compound; system; functional; remark; quadrupole coupling C_Q of ²H [MHz]; field-gradient asymmetry η
low-density amorphous InGaZnO4 (4.75 g/cm³); "H atom (neighbours Ga at 1.56 Å (which has 3 O); nearest O at 2.71 and 2.83 Å) at interstitial H (charge -1; as H on metal; nearest metals Ga at 1.6 Å, Ga at 3.3 Å, Zn at 3.5 Å, Zn at 3.5 Å and Ga at 3.6 Å)"; r²SCAN; "such values missed their lab check, which had only other elements; a learned potential made the glass; usually not the lowest form at this charge; includes a lasting rearrangement of the glass"; 0.075; 0.03